Formula  Space group  Method  Largest spin moment within a sphere [μB]  Mean spin splitting in the top 1 eV of filled states [eV]  Mean spin splitting in the bottom 1 eV of empty states [eV]  Best other order less best altermagnet [meV per magnetic atom]
MnNaCs3Cl6  R-3c  r²SCAN+U+rVV10  4.51  0.001  0.007  0.0